IrAl, film with its surfaces parallel to the (110) planes, about 11 Å thick, with W for the outermost Al; DFT-PBEsol; E_vac − EF: 5.00 eV
MnMoO4 (P2/c, monoclinic); hybrid DFT (HSE06) (remark: not the ground state); highest spin moment of any atom: 2.631 Bohr magnetons
Ge3Si6C(010) surface (Cm, monoclinic), 5.6 Å film; DFT-PBE; E_vac − EF: 4.75 eV
CuFeSe2(11-20) surface (P3m1, trigonal), 5.9 Å film; DFT-PBE; surface energy per unit area: 0.13 J/m^2